crystal  space group  system  theory  remark  formation enthalpy [eV]
Rh9La3B2Ge  P-3m1, trigonal  neutral vacant B site (Va_B), 30-atom cell, μi = μi(pure element)  HSE06  doubtful: it includes the strain energy of another functional's geometry  2.3
URb2O4  I4/mmm, tetragonal  neutral vacant U site (Va_U), 35-atom cell, μi = μi(pure element)  TM  doubtful: it includes the strain energy of another functional's geometry  19.9
Pb8Se3Te5  Pmm2  neutral Te vacancy (site 2 of 3), 32-atom cell, from the pure elements  PET-MAD-S 1.6 (machine-learned potential)  -  2.2
Ca2YAu3  Cmmm  neutral Y-on-Ca antisite, 24-atom cell, from the pure elements  r2SCAN+SOC  doubtful: it includes the strain energy of another functional's geometry  -0.3
CdKCs2F6  C2/m, monoclinic  neutral vacant Cs site (Va_Cs), 30-atom cell, μi = μi(pure element)  PET-OMAD-S (machine-learned potential)  doubtful  5.9
PbCoIrO6  P312, trigonal  neutral vacant O site (Va_O), 27-atom cell, μi = μi(pure element)  r2SCAN+rVV10  doubtful: it includes the strain energy of another functional's geometry  2.3
PdBa6N  C2/m, monoclinic  neutral vacant Ba site (Va_Ba) (14-fold site), 32-atom cell, μi = μi(pure element)  r2SCAN  -  1.0
Al2B4N3P3  C222, orthorhombic  neutral vacant N site (Va_N) (next to 2 B), 48-atom cell, μi = μi(pure element)  SevenNet-l3i5 (machine-learned potential)  -  2.7